La5Co2In (space group Immm)
functional: DFT-r2SCAN
ρλ figure of merit along the worst transport axis: 28.3 ×10⁻¹⁶ Ω m²

monoclinic ZnY2O4 (space group C2/m, #12)
functional: DFT-r2SCAN
bulk elastic modulus: 130 GPa

hexagonal BiCuCa (space group P63/mmc, #194)
functional: r²SCAN+rVV10
bulk elastic modulus: 53 GPa

orthorhombic Ga4NiNd (space group Cmcm, #63)
functional: DFT-r2SCAN
plasma energy: 4.60 eV
root-mean-square Fermi velocity: 6.56 ×10⁵ m/s
ρλ: 16.6 ×10⁻¹⁶ Ω m²
lowest Drude plasma frequency: 3.48 eV
plasma frequency along the direction where it is highest: 5.25 eV
resistivity × MFP along the best axis: 13.1 ×10⁻¹⁶ Ω m²

trigonal BeCaO2 (space group P3121, #152)
functional: DFT-r2SCAN
average net Bader charge per Ca atom: 1.56 e
average net Bader charge per Be atom: 1.75 e
average net Bader charge per O atom: -1.66 e

tetragonal Ag2La2Sr (space group P4/mbm, #127)
functional: DFT-r2SCAN
average Bader volume per Sr atom: 26.9 Å³
average Bader volume per La atom: 29.9 Å³
average Bader volume per Ag atom: 35.8 Å³

cubic ZnIrCoV (space group F-43m, #216), Mössbauer signal from 193Ir nuclei
functional: DFT-r2SCAN
iridium isomer shift referenced to metallic iridium: 1.07 mm/s

Ca2IrCu3Ge4 (space group P-4m2)
functional: DFT-r2SCAN
CIELAB lightness L*: 81
a*: 2
b* (CIELAB color): 19
colour coordinate C* (CIELAB): 19

NbV3Mo2 (space group P4/mmm)
functional: DFT-r2SCAN
average Bader volume per Nb atom: 17.6 Å³
average Bader volume per V atom: 11.5 Å³
average Bader volume per Mo atom: 18.1 Å³

orthorhombic InNb2Hf (space group Imm2, #44)
functional: DFT-r2SCAN
5p-projected electron count per In site in the occupied bands: 2.3
normalized first moment of the occupied In 5p projected density of states about EF: -2.57 eV

orthorhombic Ga4IrZr (space group Cmcm, #63)
functional: DFT-r2SCAN
ρλ figure of merit along the worst transport axis: 31.3 ×10⁻¹⁶ Ω m²

tetragonal Sn5Pt (space group I4/mcm, #140)
functional: DFT-r2SCAN
volume per atom: 25.6 Å^3/atom